Simulation summary

The N$_\text{O}$-N$_\text{O}$ associate in monoclinic HfO$_2$ (P2$_1$/c, no. 14) (charge +2, spin 1, on the O site with 3 Hf at a mean 2.08 Å and the O site with 3 Hf at a mean 2.08 Å, about C1 symmetry) was studied in DD-PBE0 on HSE06 geometries, where its spin population summed over all Hf atoms equals 0.20 electrons, its spin population summed over all N atoms equals 1.60 electrons and its spin population summed over all O atoms equals 0.20 electrons.